First-principles data

Compound  Symmetry  Method  Theoretical Eg [eV]
Sc2Cu3In2  R-3m  GGA-PBEsol  0.00